We ran HISS+SOC on the (010) Cd2MgSTe2 surface in Cm (4.4 Å thick) and found that its calculated smallest direct gap is 3.481 eV.
When Au on the Zn site (Au_Zn) (site 2 of 2) in Ta2Zn3O8 in C2/c (1 in every 6 substituted) is calculated with r2SCAN, the substitution energy is 5.03 eV.